When a (101)-oriented SrFe2ScAsO3 surface (I4mm) is calculated with r²SCAN, the surface energy is 0.77 J/m².
We ran r²SCAN on the (131) surface of Pd9Pb (Cmmm) and found that its surface energy is 1.43 J/m².
We ran r²SCAN on a (10-13)-oriented HfNbMn3Zn surface (P6_3mc) and found that its surface energy is 2.15 J/m².
We ran r²SCAN on a (221)-oriented LiTiPtAl surface (F-43m) (remark: may be polar) and found that its surface energy is 1.95 J/m².
We ran r²SCAN on the (100) surface of LiMg3Co4Mn8S16 (P-4m2) and found that its surface energy is 0.66 J/m².
We ran r²SCAN on the (102) surface of Th2Se3 (P-4m2) and found that its surface energy is 0.63 J/m².
When a (20-1)-oriented V3SnSb2 surface (P2_1/m) is calculated with r²SCAN, the surface energy is 0.82 J/m².
When a (210)-oriented VMn3Co8Si4 surface (Pm-3m) is calculated with r²SCAN, the surface energy is 2.71 J/m².
When a (201)-oriented BiSbSe3 surface (P2_1/m) is calculated with r²SCAN+rVV10, the surface energy is 0.31 J/m².
When the (001) surface of Ta7Ir6Cu (P4/mmm) is calculated with r²SCAN, the surface energy is 2.35 J/m².
When a (301)-oriented InSe surface (I4/m) is calculated with r²SCAN+rVV10, the surface energy is 0.57 J/m².
When the (112) surface of Fe5Si3 (I4/mcm) is calculated with r²SCAN, the surface energy is 1.83 J/m².
When the (321) surface of BaGeBi2 (I-42d) is calculated with r²SCAN+rVV10, the surface energy is 0.40 J/m².
When a (11-26)-oriented PdPb2Se surface (R-3m) is calculated with r²SCAN+rVV10, the surface energy is 0.57 J/m².
We ran r²SCAN+rVV10 on a (10-10)-oriented V2MnCo3 surface (P-3m1) and found that its surface energy is 3.18 J/m².
We ran r²SCAN on a (110)-oriented Cs4SiTe4 surface (P-43n) (remark: perhaps lowered by a distortion) and found that its surface energy is 0.25 J/m².
When a (021)-oriented surface of Li3WO4(OH) (Cc) is calculated with r²SCAN, the surface energy is 0.62 J/m².
When a (111)-oriented Mg3B7O13Cl surface (F-43c) is calculated with r²SCAN (remark: perhaps lowered by a distortion), the surface energy is 1.51 J/m².
When a (10-11)-oriented MnFe5 surface (P6_3mc) is calculated with r²SCAN, the surface energy is 2.02 J/m².
We ran r²SCAN on a (001)-oriented SrFe5P3 surface (Cmcm) and found that its surface energy is 1.31 J/m².
When the (031) surface of RbPO3 (Immm) is calculated with r²SCAN, the surface energy is 0.16 J/m².
We ran r²SCAN+rVV10 on a (121)-oriented Ba3SiO surface (Pnma) (remark: perhaps lowered by a distortion) and found that its surface energy is 0.60 J/m².
We ran r²SCAN on a (10-10)-oriented Li5SbSe surface (P6_3/mmc) and found that its surface energy is 0.34 J/m².
When the (0001) surface of Co5Ni (P-62m) is calculated with r²SCAN, the surface energy is 2.27 J/m².